When rhombohedral CaCrF6 [R-3, rhombohedral] is calculated with r²SCAN+rVV10, the computed max. energy gap near EF is 1.812 eV and the computed energy of the lowest unoccupied state relative to the highest occupied state is 0.721 eV.
When TaMnFeSn [F-43m] is calculated with DFT-PBEsol, the lowest optical phonon frequency at Γ (imaginary shown as negative) is 160.4 cm⁻¹.